DFT results

Task: estimate the rev-vdW-DF2 result for the reaction Ru(EtCp)(dmpd)* → Ru(dmpd)* + (EtCp)* on Ru(0001) precovered with 10.1 H per nm² (1.59 nm² cell, dmpd: 2,4-dimethylpentadienyl) (remark: this method missed its lab check on clean surfaces' barriers; the layer rearranges into a higher form than its reference, and a lower one may exist; the search may have missed a lower arrangement of the layer; DFT didn't follow the whole path; the saddle is mainly another motion than the bond's breaking; the clean surface's value is doubtful).
Answer: change in transition-state energy from the clean surface, with both energies relative to the gas 0.81 eV